Computed values

PBEsol ΔSCF on r2SCAN geometries gives a vacancy of Mo next to interstitial H in 2H-MoS2 in P63/mmc (2H polytype, at the measured lattice, charge -3, atom: S with 2 Mo at 2.35 to 2.36 Å, 2.5 Å from the defect) (remark: such values missed their lab check, which had only other elements; an unsure alignment) a S 2p binding energy shift with respect to the pristine bulk of -2.32 eV.